DFT results

β-Ga2O3 [C2/m], Sr on Ga's site, on the 4i site with 6 O neighbours at a mean 2.00 Å, in the growth that favours it most, with chemical potentials relative to the elements of -5.75 eV for Sr and -3.57 eV for Ga | r²SCAN with HSE06 band edges + a polaron self-interaction correction (remark: not converged with the cell's size; not checked against measurements) | formation energy with Fermi level at valence band top (charge 0): 4.00 eV
ScAl₇N₈ [Cm], gallium-for-aluminum substitution (GaAl), ordered alloy, substitution at a 2a site surrounded by 4 nitrogen atoms on average 1.91 Å away, grown to best favour this substitution, with gallium and aluminum chemical potentials of 0 and -1.96 eV referenced to the pure elements | r²SCAN with HSE06 band edges (remark: the host itself is unstable; the chemical potentials are unsure; an unsure finite-size correction; not checked against measurements) | formation energy with Fermi level at valence band top (charge -3): 16.88 eV
InAl₇N₈ [Cm], magnesium-for-indium substitution (MgIn), ordered alloy, Mg and In chemical potentials of -1.4 and 0 eV, respectively, referenced to the pure elements | r²SCAN with HSE06 band edges (remark: not checked against measurements) | formation energy with Fermi level at valence band top (charge -1): 2.24 eV | formation energy with Fermi level in mid gap: -0.02 eV
hexagonal La₂O₃ [P-3m1], palladium-for-lanthanum substitution (PdLa), under the most favourable growth conditions for the dopant, Δμ_Pd = -0.51 eV and Δμ_La = -7.53 eV relative to the elemental phases | r²SCAN with HSE06 band edges (remark: not checked against measurements) | formation energy with Fermi level at valence band top (charge -3): 10.10 eV | formation energy with Fermi level in mid gap: 0.91 eV